Calculated properties

| compound | symmetry | case | experimental value | method | remark | largest spin moment on one atom [μB] |
|---|---|---|---|---|---|---|
| rhombohedral Ge1 Ni1 O3 | R3̄ | R3̄ site ordering, fraction of unlike pairs = 62% | - | N12 | not the ground state | 1.494 |
| hexagonal Co1 O1 | P6₃mc | - | Co1 O1 (Fm-3m): ordered moment 3.8 μB (for Co, bulk) | HSE06 | not the ground state | 2.606 |